{"formula": "interstitial fluorine at the Σ = 11 (113)[1-10] symmetrical tilt grain boundary in fluorite-type CoSi2", "case": "1 solute atom per 0.94 nm²", "xc": "RPBE", "remark": "not checked against measurements", "E_seg,min (bulk interstitial reference in CoSi2, negative = bound) [eV]": -2.62}